RPBE//rev-vdW-DF2 predicts that the reaction HI* → H* + I* on Rh(111) precovered with 1.9 (MeCp) per nm² (1.57 nm² cell) (remark: any barrier to entering the layer is left out; the saddle is mainly another motion than the bond's breaking) has an energy of the transition state relative to the gas-phase reactant of 0.16 eV.

r2SCAN ΔSCF on r2SCAN+rVV10 geometries gives an N atom (in C2H6N; bonded to 2 C, and to Hf of the surface) of the adsorbed product of the step SiH(NMe2)3 → SiH(NMe2)2* + NMe2* on clean monoclinic HfO2(-111) surface (coverage 0.76 per nm²) (remark: its lab check passed, but had no case like this; the product may have lower forms) a core-level N 1s binding energy (from the vacuum level of the adsorbate-free surface, calibrated to one measured line) of 402.18 eV.

HSE predicts that a zinc-on-aluminum substitution (Zn_Al) in ordered Ga0.75Al0.25P (space group P-43m) (an ordered alloy) (remark: not checked against measurements) has a highest stable charge of 0.00 e and a lowest stable charge of -1 e.

optB88-vdW//rev-vdW-DF2 gives the reaction Ir(cod)(Cp)* + H* → Ir(cod)* + CpH* on Ir(211) precovered with 5.5 H per nm² (1.82 nm² cell, cod: 1,5-cyclooctadiene) (remark: the same calculation in rev-vdW-DF2 missed its lab check on clean surfaces' barriers; an adsorbate's ring lies on the surface, and has nearly left its metal; the barrier may be far too high, as the path may not begin at the reactant's lowest pose; the path may rise further; the barrier may be too low, as DFT didn't follow the whole path; only an estimate, as no saddle converged) an activation barrier from the separately adsorbed reactants of 1.34 eV.